Simulation summary

B4As3P in P-43m
functional: r2SCAN
mean atomic volume: 13.2 A^3/atom